{"formula": "Fe4 Ge1 Si3 Y2", "sg": "Amm2", "case": "-2.4% biaxial strain in the (001) plane", "xc": "PET-OMat-S (machine-learned potential)", "lowest zone-centre optic mode frequency (negative when imaginary) [cm⁻¹]": 96.29}
{"formula": "As3 Ga3 In2 P2", "sg": "Imm2", "xc": "DFT-HSE06", "lowest zone-centre optic mode frequency (negative when imaginary) [cm⁻¹]": 53.00}
{"formula": "Ba2 Cd2 O2 Se1 Te1", "sg": "P3m1", "xc": "r2SCAN+D3(BJ)", "hole effective mass m_h* harmonically averaged over directions [mₑ]": 0.390}
{"formula": "cobalt monogermanide", "sg": "P6/mmm", "xc": "DFT-r2SCAN", "cell volume per atom [Å3/atom]": 13.5}
{"formula": "Ag2AlGaS4", "sg": "I-4", "xc": "RS-DDH+SOC", "calculated lowest direct band-gap energy E_dir [eV]": 2.868}
{"formula": "perovskite YRuO3", "case": "+2.4% biaxial strain in the (010) plane", "xc": "AM05", "net magnetization [μB per atom]": 0.16}
{"formula": "Ba1 In2 Sr1 Zn2", "sg": "Cm", "xc": "PET-OMAD-S (machine-learned potential)", "cell volume per atom [Å3/atom]": 26.9}
{"formula": "Ba1 O9 Si4", "sg": "C2", "case": "on the lattice of PbSi4O9", "xc": "DFT-PBEsol", "lowest zone-centre optic mode frequency (negative when imaginary) [cm⁻¹]": 39.15, "mean high-frequency relative permittivity": 3.163, "n_avg (long-wavelength limit, mean over directions)": 1.778}
{"formula": "As2Se3", "sg": "P-3m1", "xc": "r2SCAN+D3(BJ)", "a [Å]": 3.756, "lattice parameter c [Å]": 9.500, "mass per unit volume [g/cc]": 5.533, "average distance from each atom to its closest neighbor [Å]": 2.648, "observed": "As2Se3 (amorphous): density 4.65 g/cm³"}
{"formula": "BaSrTe2", "sg": "R3m", "xc": "DFT-r2SCAN", "electron effective mass [mₑ]": 0.52}
{"formula": "Al3 Co4 Mo1", "sg": "P4/mmm", "xc": "DFT-HSE06", "calculated E_g [eV]": 0.00}
{"formula": "Br3 Cl2 Tl5", "sg": "C2/m", "xc": "BEEF-vdW", "remark": "doubtful", "hole effective mass m_h* harmonically averaged over directions [mₑ]": 0.590}
{"formula": "O3 Sb1 Y1", "sg": "R3m", "xc": "MACE-MPA-0 (machine-learned potential)", "compression modulus [GPa]": 71}
{"formula": "Ag1 Ni2 S4 V1", "sg": "P-42m", "case": "+2.4% uniaxial strain along [110]", "xc": "DFT-r2SCAN", "lowest zone-centre optic mode frequency (negative when imaginary) [cm⁻¹]": 56.16}
{"formula": "C6 Mg1 N6 O6 Sr2", "sg": "R-3", "xc": "DFT-r2SCAN", "highest zone-center phonon frequency of the computed cell [cm⁻¹]": 1577}
{"formula": "Cl4 F2 Rb2 Sn1", "sg": "C2/m", "xc": "AM05", "remark": "without LO-TO splitting", "maximum zone-center phonon frequency (no LO-TO splitting) [cm⁻¹]": 509}